DFT results

We ran r2SCAN on HSE06 geometries on the aluminum–yttrium complex (Al_La–Y_La) in hexagonal lanthana (No. 164) (charge -1, spin 1/2, about Cs symmetry, nucleus: Y with 7 O at 2.20 to 2.99 Å and 1 Al at 3.19 Å, part of the defect and with the most spin) (remark: the isotropic part lacks core polarization) and found that its ⁸⁹Y isotropic hyperfine coupling constant is -4.83 MHz and its axial component b of the ⁸⁹Y hyperfine tensor (where A∥ = a + 2b) is -1.04 MHz.
When Y on Hf's site next to interstitial H in HfSiO4 (I41/amd) (charge -1, spin 1/2, about C1 symmetry, nucleus: Y with 8 O at 2.22 to 2.41 Å and 1 H at 2.71 Å, part of the defect, 2.71 Å from the atom with the most spin) is calculated with PBEsol on HSE06 geometries (remark: this charge is never the stable one; the isotropic part lacks core polarization), the ⁸⁹Y isotropic hyperfine coupling constant is 1.87 MHz and the axial component b of the ⁸⁹Y hyperfine tensor (where A∥ = a + 2b) is 0.00 MHz.
When the aluminum–aluminum complex (Al_Y–Al_Y) in C-type yttria (charge +1, spin 1/2, on the Y site with 6 O at a mean 2.28 Å and the Y site with 6 O at a mean 2.28 Å, about C1 symmetry, nucleus: Y with 6 O at 2.21 to 2.50 Å, 2.5 Å from the atom with the most spin, mean of 2 alike) is calculated with HSE06 (remark: a lower, rearranged state exists; the isotropic part lacks core polarization), the ⁸⁹Y isotropic hyperfine coupling constant is 4.60 MHz and the axial component b of the ⁸⁹Y hyperfine tensor (where A∥ = a + 2b) is 0.18 MHz.
We ran DD-PBE0 on HSE06 geometries on the lutetium–yttrium complex (Lu_Hf–Y_Hf) in m-hafnia (charge -1, spin 1/2, about C1 symmetry, nucleus: Y with 7 O at 2.17 to 2.34 Å, part of the defect, 2.34 Å from the atom with the most spin) (remark: this charge is never the stable one; the isotropic part lacks core polarization) and found that its ⁸⁹Y isotropic hyperfine coupling constant is 3.90 MHz and its axial component b of the ⁸⁹Y hyperfine tensor (where A∥ = a + 2b) is 0.14 MHz.
We ran r2SCAN on HSE06 geometries on yttrium at the tin position in cassiterite (stannic oxide) (charge +1, spin 1, about C2v symmetry, nucleus: Y with 6 O at 2.12 to 2.40 Å, part of the defect, 2.4 Å from the atom with the most spin) (remark: the isotropic part lacks core polarization) and found that its ⁸⁹Y isotropic hyperfine coupling constant is 4.30 MHz and its axial component b of the ⁸⁹Y hyperfine tensor (where A∥ = a + 2b) is -0.04 MHz.
We ran r2SCAN on HSE06 geometries on P on Ge's site next to Y on Ge's site in α-quartz GeO2 (P3121) (charge +1, spin 1/2, about C1 symmetry, nucleus: Y with 6 O at 2.04 to 3.00 Å, part of the defect, 2.48 Å from the atom with the most spin) (remark: a lower, rearranged state exists; the isotropic part lacks core polarization) and found that its ⁸⁹Y isotropic hyperfine coupling constant is 5.58 MHz and its axial component b of the ⁸⁹Y hyperfine tensor (where A∥ = a + 2b) is 0.12 MHz.
When the germanium–yttrium complex (Ge_Al–Y_Al) in alpha-aluminum oxide (No. 167) (charge 0, spin 1/2, about C3 symmetry, nucleus: Y with 6 O at 2.07 to 2.27 Å, part of the defect, 2.98 Å from the atom with the most spin) is calculated with r2SCAN on HSE06 geometries (remark: this charge is never the stable one; the isotropic part lacks core polarization), the ⁸⁹Y isotropic hyperfine coupling constant is 2.18 MHz and the axial component b of the ⁸⁹Y hyperfine tensor (where A∥ = a + 2b) is -0.09 MHz.
We ran DD-PBE0 on HSE06 geometries on the yttrium–hydrogen complex (Y_Zr–Hᵢ) in HZO (No. 7) (polar orthorhombic phase, Hf and Zr in alternate (001) planes, charge -1, spin 1/2, about C1 symmetry, nucleus: Y with 7 O at 2.15 to 2.36 Å and 1 H at 2.69 Å, part of the defect, 5.09 Å from the atom with the most spin) (remark: hardly checked against measurements for such a metal; this charge is never the stable one; the isotropic part lacks core polarization) and found that its ⁸⁹Y isotropic hyperfine coupling constant is 0.79 MHz and its axial component b of the ⁸⁹Y hyperfine tensor (where A∥ = a + 2b) is -0.10 MHz.